Calculated properties

optB88-vdW//rev-vdW-DF2 predicts that CH3OH adsorbed on Rh(111) precovered with 1.9 (MeCp) per nm² (1.57 nm² cell) (remark: the same calculation in rev-vdW-DF2 missed its lab check on clean surfaces; the clean surface's cell may differ in width; it binds differently on the clean surface) has a ΔΔE_ads vs. clean surface (positive = weaker binding) of 0.11 eV.
r2SCAN+rVV10//rev-vdW-DF2 predicts that CHOH adsorbed on Ir(111) precovered with 2.5 Me-amd per nm² (1.61 nm² cell, Me-amd: N,N'-dimethylacetamidinate) (remark: the same calculation in rev-vdW-DF2 missed its lab check on clean surfaces; the clean surface's cell may differ in width) has a ΔΔE_ads vs. clean surface (positive = weaker binding) of 0.27 eV.